First-principles data

Si-terminated PtSi(011) slab (axes b < a < c) carrying adsorbed SiCl₃CH₂CHCH₂ | detailed balance with unit sticking on optB88-vdW//rev-vdW-DF2 (remark: the same calculation in rev-vdW-DF2 missed its lab check on binding energies) | log10 of the desorption rate constant in s⁻¹ (200 °C) 0.5 | log10 of the desorption rate constant in s⁻¹ (300 °C) 3.8 | log10 of the desorption rate constant in s⁻¹ (400 °C) 6.0
amorphous oxide of In and Zn in the atomic ratio 1:3, O vacancy holding one H (charge 0; as H on metal; the missing O was bonded to 2 In and 2 Zn; nearest metals Zn at 2.0 Å, In at 2.1 Å, In at 2.4 Å, Zn at 3.0 Å and Zn at 3.1 Å) | HSE06 on r²SCAN geometries (remark: not checked against measurements; a learned potential made the glass; this form is never the stable one in HSE06) | standard deviation of the whole ESR pattern from In, Ga and H hyperfine splittings 486.8 mT | standard deviation of the whole ESR pattern from In, Ga and H hyperfine splittings (without the nucleus that adds most) 3.8 mT | participation ratio of the spin (as a share of a cell of about 150 atoms) 0.038